At the r²SCAN+rVV10 level, the (001) face of fluorinated anatase TiO2 (terminal F: 4.7 per nm²) after 1.6 O per nm² were each replaced by 2 F atoms (1.28 nm^2 surface supercell) (remark: a rebuilt layer, which a real surface needn't reach) shows an average Bader charge, before surface modification, on surface Ti atoms that receive 1 added F of 2.35 e, a mean net atomic charge (Bader) after modification, surface Ti with 1 added F neighbors of 2.43 e, a pre-modification average Ti–O back-bond distance (bonds that remain unbroken) at surface Ti sites that bind 1 added F of 1.975 angstrom and a mean Ti–O back-bond length after modification, intact back bonds of surface Ti bonded to 1 added F of 1.997 angstrom.
At the r²SCAN+rVV10 level, Cl adsorbed on clean Rh(100), coverage 3.5 nm⁻² (1.15 nm^2 surface supercell) (remark: its electronic state is in doubt) shows an average Bader charge, before surface modification, on surface Rh atoms that receive 1 added Cl of -0.04 e, a mean net atomic charge (Bader) after modification, surface Rh with 1 added Cl neighbors of 0.07 e, an initial mean bond distance to back-bonded Rh neighbors, intact bonds, for surface Rh that takes up 1 added Cl of 2.650 angstrom and a ⟨d(Rh–Rh)⟩ of the intact back bonds after modification for surface Rh bonded to 1 of the added Cl atoms of 2.658 angstrom.
According to r²SCAN+rVV10, initially bare amorphous Al2O3, after replacing 5.4 O per nm² by 2 F each (1.11 nm² cell) (remark: a rebuilt layer, which a real surface needn't reach; one patch of a glass that a learned potential made; the slab may be too thin) has an average Bader charge, before surface modification, on surface Al atoms that receive 1 added F of 2.58 e, a mean net atomic charge (Bader) after modification, surface Al with 1 added F neighbors of 2.60 e, a pre-modification average Al–O back-bond distance (bonds that remain unbroken) at surface Al sites that bind 1 added F of 1.831 angstrom and a mean Al–O back-bond length after modification, intact back bonds of surface Al bonded to 1 added F of 1.813 angstrom.
According to r²SCAN+rVV10, initially bare GaAs(110), after adsorbing 8.9 Br per nm² (1.35 nm² cell) (remark: a rebuilt layer, which a real surface needn't reach) has an average Bader charge, before surface modification, on surface Ga atoms that receive 1 added Br of 0.72 e, a mean net atomic charge (Bader) after modification, surface Ga with 1 added Br neighbors of 0.82 e, a pre-modification average Ga–As back-bond distance (bonds that remain unbroken) at surface Ga sites that bind 1 added Br of 2.454 angstrom and a mean Ga–As back-bond length after modification, intact back bonds of surface Ga bonded to 1 added Br of 2.434 angstrom.
At the r²SCAN+rVV10 level, Ge(111), with one Cl on each top Ge atom, after adsorbing 14.4 O per nm² (1.25 nm² cell) (remark: a rebuilt layer, which a real surface needn't reach) shows an average Bader charge, before surface modification, on surface Ge atoms that receive 4 added O of 0.26 e, a mean net atomic charge (Bader) after modification, surface Ge with 4 added O neighbors of 2.11 e, an initial mean bond distance to back-bonded Ge neighbors, intact bonds, for surface Ge that takes up 4 added O of 2.448 angstrom and a ⟨d(Ge–Ge)⟩ of the intact back bonds after modification for surface Ge bonded to 4 of the added O atoms of 2.424 angstrom.
According to r²SCAN+rVV10, initially bare β-Si3N4(10-10), after adsorbing 6.0 H per nm² (1.32 nm² cell) (remark: a rebuilt layer, which a real surface needn't reach) has an average Bader charge, before surface modification, on surface Si atoms that receive 1 added H of 3.12 e, a mean net atomic charge (Bader) after modification, surface Si with 1 added H neighbors of 3.13 e, a pre-modification average Si–N back-bond distance (bonds that remain unbroken) at surface Si sites that bind 1 added H of 1.666 angstrom and a mean Si–N back-bond length after modification, intact back bonds of surface Si bonded to 1 added H of 1.731 angstrom.
According to r²SCAN+rVV10, initially bare Ag(111), after adsorbing 13.9 S per nm² (0.86 nm² cell) (remark: a rebuilt layer, which a real surface needn't reach) has a pre-modification mean Bader charge, lifted surface Ag bonded to 2 added S of -0.01 e, an average Bader charge after modification on lifted surface Ag bonded to 2 added S of 0.32 e, an average length of the intact Ag–Ag back bonds before surface modification, for a lifted surface Ag that binds 2 added S of 2.881 angstrom and a mean length after the modification step of the back bonds to silver that remain intact, at a lifted surface silver atom bonded to 2 of the added sulfur atoms of 2.984 angstrom.
At the r²SCAN+rVV10 level, ZrN (100) surface, bare before adsorption, with 1.2 × 10¹⁴ S atoms/cm² adsorbed (0.84 nm^2 surface supercell) shows an average Bader charge, before surface modification, on surface Zr atoms that receive 1 added S of 1.99 e, a mean net atomic charge (Bader) after modification, surface Zr with 1 added S neighbors of 2.14 e, a pre-modification average Zr–N back-bond distance (bonds that remain unbroken) at surface Zr sites that bind 1 added S of 2.268 angstrom and a mean Zr–N back-bond length after modification, intact back bonds of surface Zr bonded to 1 added S of 2.333 angstrom.